1. monoclinic Rb4Cu3AuO8 (space group Cm): DFT-PBEsol (remark: doubtful: it relaxed to a cell whose proportions differ from the given one's by over 8%) ΔH_mix relative to RbCuO2 (Cmcm) and RbAuO2 (Cmcm) 4.457 meV per atom, directional harmonic mean hole mass ⟨1/mh*⟩⁻¹ 2.289 m_0
2. orthorhombic Rb2CuAuO4 (space group Amm2): MACE-MPA-0 (machine-learned potential) ΔH_mix relative to RbCuO2 (Cmcm) and RbAuO2 (Cmcm) 2.019 meV per atom